Simulation summary

When neutral sulfur on the tungsten site (S_W) in a sheet of WMoS4 (24-site supercell) is calculated with DFT-HSE06, the VBM depth below vacuum is 5.8 eV.

When the PbCd3S4 (0 1 0) surface in Cm (thickness t = 10.5 Å) is calculated with DFT-PBEsol, the VBM depth below vacuum is 5.4 eV.

We ran HISS+SOC on the Pb3SnSe4 (0 1 0) surface in C2/m (thickness t = 4.3 Å) and found that its VBM depth below vacuum is 5.3 eV.

We ran DFT (LDA) on the InBN2 (1 1 0) surface in I-42d (thickness t = 6.3 Å) and found that its VBM depth below vacuum is 5.2 eV.

We ran AM05 on the NaPoSe2 (1 1 0) surface in I4_1/amd (thickness t = 8.4 Å) and found that its VBM depth below vacuum is 4.3 eV.

We ran r²SCAN+D3(BJ) on the (100) surface of LiCdPSe4 in I-4 (15.4 Å film) and found that its VBM depth below vacuum is 6.1 eV.

When the (11-20) surface of CdAlSbS in R3m (10.6 Å film) is calculated with DFT-HSE06, the VBM depth below vacuum is 5.5 eV.

We ran DFT-PBEsol on the CsCNSe (1 0 0) surface in Pnma (thickness t = 4.0 Å) and found that its VBM depth below vacuum is 5.7 eV.

We ran r²SCAN+rVV10 on the LiFeSi2O6 (0 0 1) surface in C2/c (thickness t = 9.9 Å) (remark: not the ground state) and found that its VBM depth below vacuum is 6.5 eV.

When the (100) surface of Ga5N2P3 in Imm2 (5.4 Å film) is calculated with DFT-r2SCAN, the VBM depth below vacuum is 5.4 eV.

We ran DFT-HSE06 on the La3NPBi (1 1 0) surface in P2_1/m (thickness t = 7.7 Å) and found that its VBM depth below vacuum is 3.7 eV.

When the (11-20) surface of InGa3N2As2 in R3m (3.6 Å film) is calculated with HSE12s+SOC, the VBM depth below vacuum is 5.9 eV.

We ran mBEEF on the (010) surface of Ba4SbBr5 in C2/m (9.8 Å film) and found that its VBM depth below vacuum is 4.2 eV.

When a free-standing 2D crystal of Bi2In2Sb2Te9 in C2/m (layer count 2) is calculated with HSE12s, the VBM depth below vacuum is 5.3 eV.

When the CsClF2 (1 0 0) surface in C2/m (thickness t = 12.5 Å) is calculated with HISS+SOC, the VBM depth below vacuum is 8.9 eV.

When the tetragonal YSF (1 0 0) surface (thickness t = 20.5 Å) is calculated with SG4, the VBM depth below vacuum is 5.4 eV.

When the SrBiO2Br (1 1 0) surface in P2_1/m (thickness t = 10.8 Å) is calculated with mBEEF, the VBM depth below vacuum is 6.3 eV.

We ran WC on the CsK4H5 (1 0 0) surface in C2/m (thickness t = 11.7 Å) and found that its VBM depth below vacuum is 3.5 eV.

When the (11-20) surface of 2H-YCuO2 in P63/mmc (8.8 Å film) is calculated with HISS, the VBM depth below vacuum is 5.1 eV.

When the InGa2AlP4 (11-20) surface in P3m1 (thickness t = 7.8 Å) is calculated with DFT-HSE06, the VBM depth below vacuum is 6.0 eV.

We ran DFT-HSE06 on the In2Al2PAs3 (11-20) surface in P3m1 (thickness t = 4.1 Å) and found that its VBM depth below vacuum is 6.0 eV.

When the YInO3 (1 0 0) surface in Pnma (thickness t = 11.6 Å) is calculated with vdW-DF-cx, the VBM depth below vacuum is 6.0 eV.

When the LiO (11-20) surface in P-6m2 (thickness t = 9.3 Å) is calculated with DFT-HSE06, the VBM depth below vacuum is 4.9 eV.

We ran r²SCAN+rVV10 on the PbB2Se4 (1 0 0) surface in I422 (thickness t = 11.1 Å) and found that its VBM depth below vacuum is 5.7 eV.

We ran DFT-HSE06 on the Ca2BiF (0 0 1) surface in P2_1/c (thickness t = 3.4 Å) and found that its VBM depth below vacuum is 3.9 eV.

We ran MS0 on the In2Se5 (1 0 0) surface in I4/m (thickness t = 7.3 Å) and found that its VBM depth below vacuum is 6.2 eV.

When the AgCd2GaSe4 (0 1 0) surface in Cm (thickness t = 10.4 Å) is calculated with TM, the VBM depth below vacuum is 5.4 eV.

When the InBiSe2 (11-20) surface in R3m (thickness t = 6.3 Å) is calculated with HLE17, the VBM depth below vacuum is 5.6 eV.

We ran DFT-PBEsol on the BaCaZnP2 (1 0 0) surface in Cmc2_1 (thickness t = 6.3 Å) and found that its VBM depth below vacuum is 3.5 eV.

We ran DFT-r2SCAN on the HfGeN2O (0 1 0) surface in Cc (thickness t = 9.3 Å) (remark: doubtful: the cells may differ in a second way, such as a distortion that only some of them made, so their differences needn't come from the stated change) and found that its VBM depth below vacuum is 4.6 eV.

We ran HISS on the (11-20) surface of ZnInAsSe in R3m (12.5 Å film) and found that its VBM depth below vacuum is 5.9 eV.

We ran r²SCAN+D4 on the CdZn2SeTe2 (1 0 0) surface in I-4m2 (thickness t = 8.6 Å) and found that its VBM depth below vacuum is 5.4 eV.